Simulation summary

the gas-phase ligand exchange WOCl4 + In(CH3)3 → WO(CH3)Cl3 + In(CH3)2Cl
functional: r2SCAN-D4//ωB97X-D3(BJ)
remark: not checked against measurements
enthalpy of the singlet transition state for step 1 of 2 relative to the separated reactants at 298 K: -16.6 kJ mol⁻¹

a free-standing (011) film of 12 cation layers cut from polar orthorhombic (Pca21) Hf0.5Zr0.5O2, polar axis c, Hf and Zr in alternate planes, bare
functional: LDA on r2SCAN+rVV10 geometries
remark: not checked against measurements; includes the effect of the field from its faces' net charge; it may have no barrier to the lower form; only metastable
surface excess energy per unit area relative to the parent crystal, averaged over both sides: 2.143 J/m^2
ΔE vs. bulk monoclinic (P21/c): 461.0 meV per cation

amorphous Ga-Zn-O with Ga:Zn = 1:5, O atom (bonded to 4 Zn; 3.41 Å from the defect) at interstitial H (charge +1; as a hydroxyl; nearest metals Zn at 2.4 Å, Zn at 2.4 Å, Zn at 2.5 Å, Zn at 2.6 Å and Zn at 2.8 Å)
functional: LAK on r2SCAN geometries
remark: such values missed their lab check; a learned potential made the glass; includes a lasting rearrangement of the glass; the sign means little, as η is near 1
¹⁷O NMR quadrupolar coupling parameter C_Q: -2.04 MHz

initially adsorbate-free Ru(10-10) slab with O added at an areal density of 17.4 nm⁻², recoil ejection of O from the surface, topmost O, bonded to 2 Ru atoms of the slab, initial velocity along the outward normal, 0.92 nm² supercell, T = 0 K
functional: r2SCAN+rVV10 on r2SCAN geometries
remark: the same calculation in r2SCAN missed its lab check on differences between elements' cohesive energies
single-point removal energy of neutral O with no geometry optimization: 6.07 eV